DFT results

Formula  Space group  System  Functional  Remark  Result
amorphous In-Ga-Zn-O (In:Ga:Zn = 2:2:1)  -  In atom (bonded to 5 O; 3.63 Å from the defect) at interstitial H (charge +1; as a hydroxyl; nearest metals Zn at 2.5 Å, Zn at 2.7 Å, Ga at 2.8 Å, In at 2.8 Å and In at 2.9 Å)  HSE06 on r2SCAN geometries  such values missed their lab check, which had only other elements; a learned potential made the glass  ¹¹⁵In NQCC (C_Q) 120 MHz
zinc-blende Si0.5Ge0.5  F-43m  boron–vacancy defect pair (B_Ge–Vac_Si), ordered phase of the alloy, minimum-energy defect configuration at each q  DFT-r2SCAN  not checked against measurements  algebraically smallest eigenvalue of P_ij, the elastic dipole tensor, in the 0 charge state (positive if the crystal expands) -20.6 eV; middle principal value of the elastic dipole tensor P_ij at q = 0 (positive = expands the crystal) -10.4 eV; largest eigenvalue of the defect force-dipole tensor at charge 0 (positive when the defect expands the lattice) -4.2 eV
dissociative ionization of gaseous TiCl2(NH3) by electron impact to give TiCl2 + NH3⁺ + 2 e⁻  -  -  B2GP-PLYP-D3(BJ)//ωB97X-D3(BJ)  not checked against measurements  0 K thermochemical threshold energy 11.29 eV
non-crystalline HfO2 with 6.7 surface OH groups per square nanometer  -  reaction O-H* + MoCl5 → O-MoCl4* + HCl at a full inhibitor layer of (dimethylamino)trimethylsilane (bound by SiMe3(NMe2) + H* → SiC3H9* + C2H7N; 2.5 per nm²), 1.19 nm² supercell, gas pressure 10 Pa  transition-state theory on HSE06-D3(BJ)//r2SCAN+rVV10  not checked against measurements; from a constrained structure, not a true saddle; one patch of a glass that a learned potential made; with estimated vibrations  Arrhenius E_a of the reaction from the adsorbed state at 400 °C 0.41 eV; log10 of the first-order rate constant for reaction of the adsorbed species, in s⁻¹, at 400 °C 7.7; log10 of the reaction probability per surface collision at 400 °C -2.9